Computed values

Calculations on LaFeNiP2 (I-4m2, #119) with DFT-r2SCAN yield an electronic DOS at the Fermi energy of 0.57 per eV per atom.
With DFT-r2SCAN, we obtain for Sc2Cu3Ga4 (Cmce, #64) a plasma frequency ωp of 3.80 eV, a square root of the mean-square Fermi velocity of 4.03 ×10⁵ m/s, a ρλ of 15.0 ×10⁻¹⁶ Ω m², a lowest plasma frequency ωp of 3.37 eV, a largest principal plasma frequency of 4.27 eV and a resistivity–mean free path product along the best axis of 12.2 ×10⁻¹⁶ Ω m².
Calculations on NpPu2F8 (C2/m, #12) with DFT-r2SCAN yield an E_form of -4.04 eV atom⁻¹.
With DFT-HSE06, we obtain for Ba3La3ScTe8 (R-3m) a calculated VBM–CBM gap of 0.00 eV.
Calculations on InGa9Al2 (P4/mmm) with DFT-r2SCAN yield a first-neighbor distance r(Ga–Al) of 2.83 Å, a distance between nearest gallium atoms of 2.83 Å and a first-neighbor distance r(In–Ga) of 2.83 Å.
Calculations on FeRh4CuAl2 (P4/mmm, #123) with DFT-r2SCAN yield a mean atoms-in-molecules (AIM) basin volume for Fe of 9.8 Å^3, a mean atoms-in-molecules (AIM) basin volume for Rh of 18.5 Å^3, a mean atoms-in-molecules (AIM) basin volume for Cu of 10.5 Å^3 and a mean atoms-in-molecules (AIM) basin volume for Al of 5.4 Å^3.
Calculations on C12H9ClN2O4S (Cc, #9) with r2SCAN+rVV10 yield a VB1–VB2 splitting of 0.00 eV.
With DFT-r2SCAN, we obtain for TaCu4Zn5 (P4/mmm, #123) (remark: metallic, and in good metals electrons carry most of the heat) a K/G of 2.35, a P-wave velocity VP of 4.82 km s⁻¹, a transverse acoustic velocity of 2.51 km s⁻¹, a mean sound speed of 2.81 km s⁻¹, a T_Debye of 355 K and a κph,min of 0.99 W/m-K.